A (0001) slab of corundum-type In2O3 (t_film = 14.5 Å) was studied in PBEsol, where its mean distance to the nearest neighbour equals 2.094 Å, its distance between the film's outermost nuclei equals 12.31 Å and its shortest distance between two atoms equals 1.990 Å.
A (111) slab of Ir (t_film = 4.5 Å) was studied in PBE, where its mean distance to the nearest neighbour equals 2.673 Å, its distance between the film's outermost nuclei equals 2.155 Å and its shortest distance between two atoms equals 2.673 Å.